Simulation summary

- dried amorphous SiO2, with strained, exposed Si and 1.4 free OH per nm², reaction SiH4 → SiH3* + H* (opening one of the surface's Si-O bonds), 1.45 nm² cell: rev-vdW-DF2//r2SCAN+rVV10 (remark: r2SCAN+rVV10 missed its lab check on barriers; one patch of a glass that a learned potential made; the slab has a lower form) activation energy from the adsorbed state 0.38 eV, apparent barrier (transition state vs. separated reactants) 0.08 eV
- otherwise H-covered Si(001) with a (2×1) reconstruction, reaction BH3(g) → BH2* + H* (dissociative adsorption) at the two atoms of one dimer (bare Si and bare Si), A = 2.36 nm² per surface cell: r2SCAN+rVV10 (remark: this method missed its lab check on barriers; a higher saddle may lie on the way; the saddle covers only a later part of the step) barrier height with respect to the start of the path 0.05 eV, apparent activation energy (TS relative to the separated reactants) -2.25 eV, reverse activation barrier E$_a$(rev) 0.05 eV
- hydrogen-terminated germanium (110) with one Ge-H bond per top-layer atom, etch step (*Ge)(*GeH)2GeH + NH3(g) → (*Ge)(*GeH)GeH(NH2) + *GeH2 (NH3 breaking the Ge-Ge chain bond), simulation cell of 1.36 nm²: RPBE//r2SCAN+rVV10 (remark: r2SCAN+rVV10 missed its lab check on barriers) activation barrier relative to the adsorbed reactants 2.23 eV, E(TS) − E(separated reactants) 2.28 eV, backward barrier 0.53 eV, overall reaction barrier, taken as the greatest climb from any state to one after it 2.28 eV
- O-terminated TiN(111) with 1 ML O on the sites of the next N layer and H on 1/3 of the O atoms, reaction O-[C5H13O2Si]* + MoO2Cl2 → O-MoO2Cl* + [C5H13O2Si]Cl at a full inhibitor layer of trimethoxy(propyl)silane (bound by Si(nPr)(OMe)3 + H* → SiC5H13O2* + CH4O; 1.8 per nm²), A = 1.62 nm² per cell: r2SCAN+rVV10 (remark: not checked against measurements; a surface atom is drawn up, over an unknown barrier; from a constrained structure, not a true saddle; other bonds change too; the adsorbed precursor is ionized, so this holds only at about one per cell) activation energy from the adsorbed state 0.96 eV
- Si$_{0.5}$Ge$_{0.5}$ (001) 2x1, clean, fully strained to Si, in-plane strain −2.0%, reaction GeH4(g) → GeH3* + H* (dissociative adsorption) at the two atoms of one dimer (bare Ge and bare Ge), A = 2.36 nm² per surface cell: rev-vdW-DF2//r2SCAN+rVV10 (remark: r2SCAN+rVV10 missed its lab check on barriers; one random arrangement of the alloy) activation barrier relative to the adsorbed state 0.72 eV, apparent activation energy (TS relative to the separated reactants) 0.43 eV, reverse activation barrier E$_a$(rev) 1.73 eV, effective energy barrier (largest climb from any state to any later state on the path) 0.72 eV
- Mo (110), bare, reaction Ta(NMe2)5 → Ta(NMe2)4* + NMe2* (Ta(NMe2)5 = pentakis(dimethylamido)tantalum), A = 1.12 nm² per cell: optB88-vdW//r2SCAN+rVV10 (remark: r2SCAN+rVV10 missed its lab check on barriers; the adsorbed molecule has a nearly broken bond; the saddle covers only part of the step) activation energy from the adsorbed state 1.00 eV
- β-Si3N4(0001) with 6.0 OH and 6.0 NH per nm², carrying the product of O-H* + MoCl5 → O-MoCl4* + HCl, reaction MoCl4* + H2 → MoHCl3* + HCl, 1.50 nm² cell: optB88-vdW//r2SCAN+rVV10 (remark: not checked against measurements; the precursor's own reaction is doubtful; the slab has a lower form) activation energy from the adsorbed state 1.09 eV, apparent barrier (transition state vs. separated reactants) 1.05 eV, ΔE, separated reactants → adsorbed products 0.68 eV, overall energy change of reaction from isolated reactants to isolated products 1.06 eV, by-product desorption energy 0.39 eV
- bare Cu(110), reaction SiMe3(NMe2) → SiMe3* + NMe2* (SiMe3(NMe2) = (dimethylamino)trimethylsilane), 1.08 nm² cell: RPBE//r2SCAN+rVV10 (remark: r2SCAN+rVV10 missed its lab check on barriers; a lower path may exist) activation energy from the adsorbed state 1.75 eV, apparent barrier (transition state vs. separated reactants) 2.30 eV